With optB88-vdW, we obtain for the (110) surface of TiTaMoRh (F-43m) (6.6 Å film) (remark: doubtful: it includes the strain energy of another functional's geometry) a surface formation energy of 2.75 J m⁻². With HSEsol+SOC, we obtain for Hf1 O1 Ti2 (Cmmm, No. 65) a density of states within about 0.2 eV of the Fermi energy of 0.370 states/eV per atom and a mean Fermi velocity ⟨vF⟩ of 4.335 10⁵ m/s. With DFT-PBEsol, we obtain for Hg1 Mg1 Te2 (Pmn21, No. 31) a compression modulus of 39 GPa. With DFT-PBEsol, we obtain for a neutral N interstitial in Zr3Co2In3 (P31m) (24-atom cell, from the pure elements) a defect formation energy of -1.74 eV. With HSEsol, we obtain for the (110) surface of Sb2OS2 (Cmc21) (3.7 Å film) an ionisation energy of 6.19 eV. Calculations on Mn substituting for Zn in orthorhombic ZnSiN2 (Pna21) (1 in 8) with DFT (LDA) yield a total magnetic moment per cell of 5 μB and a maximum spin magnetic moment on a single atom of 4.574 μB. With DFT-HSE06, we obtain for the point defect Si_Ga (site 5 of 5) in Al2 Ga5 N8 Sc1 (Cm, No. 8) (on 1 of 10 sublattice sites) a calculated width of the largest electronic gap close to EF of 3.440 eV and a calculated occupied-unoccupied gap of 0.000 eV. Calculations on B1 Ir1 (Cmcm, No. 63) with DFT-PBEsol yield a density of states within about 0.2 eV of the Fermi energy of 0.117 states/eV per atom. With r2SCAN+D3(BJ), we obtain for the point defect Nb_Hf in Hf1 Te3 (P21/m, No. 11) (on 1 of 8 sublattice sites) a cell length a of 5.861 Å, a b-axis length of 3.894 Å, a c of 10.18 Å, a mean dopant–neighbour distance over the 8 closest atoms of 2.939 Å and a relative change in volume per atom of -0.791 %. With DFT-HSE06, we obtain for the point defect Cd_In in C1 Hf2 In1 Ti1 (P2/m, No. 10) (on 1 of 6 sublattice sites) a density of states within about 0.4 eV of the Fermi energy of 0.476 states/eV per atom. With DFT-HSE06, we obtain for the (100) Cu3 Ge1 surface (I4/mmm, No. 139) (3.7 Å thick layer) a calculated band gap of 0.00 eV. Calculations on the (110) Mg1 Sc1 Zr2 surface (Pmm2, No. 25) (5.1 Å thick layer) with DFT-HSE06 (remark: doubtful: it includes the strain energy of another functional's geometry) yield a surface formation energy of 1.31 J m⁻². With DFT-PBEsol, we obtain for the (010) surface of NaC (Immm) (13.5 Å film) a calculated minimum vertical band gap of 2.979 eV. With DFT-r2SCAN, we obtain for Ba2 Hf2 O8 Zr1 (C2/m, No. 12) an average distance from Hf to its 6 nearest neighbors of 2.106 Å and an average distance from Zr to its 6 nearest neighbors of 2.109 Å. With LAK, we obtain for the neutral point defect V_Ir in Ca1 Fe1 Ir1 P2 (I-4m2, No. 119) (25-atom supercell, elemental reference states) (remark: doubtful: it includes the strain energy of another functional's geometry) a defect formation energy of 1.36 eV. With PET-OMat-S (machine-learned potential), we obtain for the (100) As2 La3 S1 surface (Immm, No. 71) (8.5 Å thick layer) a surface formation energy of 1.04 J m⁻². With r2SCAN+SOC, we obtain for an ultrathin sheet of S4 Sn1 Zr1 (Cm, No. 8) (number of layers: 4) a calculated minimum vertical band gap of 1.202 eV. Calculations on the point defect Cd_Zr in Ni2 Si2 Zr1 (I4/mmm, No. 139) (on 1 of 5 sublattice sites) with DFT-r2SCAN yield a cell length a of 3.791 Å, a c of 9.540 Å, a mean dopant–neighbour distance over the 16 closest atoms of 2.988 Å and a relative change in volume per atom of 1.100 %. Calculations on the (100) Ba1 Ge2 Pd1 Si1 surface (I4mm, No. 107) (9.0 Å thick layer) with DFT-HSE06 (remark: doubtful: it includes the strain energy of another functional's geometry) yield a surface formation energy of 0.76 J m⁻². With DFT-PBEsol, we obtain for Ge2 Ti3 (P4/mbm, No. 127) an E_f of -0.73 eV atom⁻¹. Calculations on the (100) La3 N1 O1 S2 surface (C2/m, No. 12) (7.8 Å thick layer) with MACE-MPA-0 (machine-learned potential) yield a surface formation energy of 1.11 J m⁻². Calculations on the (100) Al2 Ba1 Pt2 surface (P4/nmm, No. 129) (11.1 Å thick layer) with MACE-MPA-0 (machine-learned potential) yield a surface formation energy of 0.75 J m⁻². With SevenNet-0 (machine-learned potential), we obtain for the point defect O_S (site 2 of 2) in Mg1 S2 Zn1 (Pna21, No. 33) (on 1 of 16 sublattice sites) a substitution energy E_sub of -1.05 eV. With PET-OMat-S (machine-learned potential), we obtain for K1 Pb1 Rb3 Sn1 Zn2 (Pm, No. 6) an aggregate shear-wave velocity VS of 1.337 km s⁻¹ and a Debye temperature (elastic) of 128.4 K.